DFT results

According to r2SCAN+rVV10, TiSCl (Pmmn) has a plasma frequency for light polarized along b of 1.14 eV, a plasma frequency along the c axis of 0.25 eV and an ω_p (maximum over directions) of 2.76 eV. According to r2SCAN+rVV10, hexagonal Ge2Sb2Te5 (P-3m1) has a plasma frequency for light polarized along b of 0.78 eV, a plasma frequency along the c axis of 0.36 eV and an ω_p (maximum over directions) of 0.78 eV.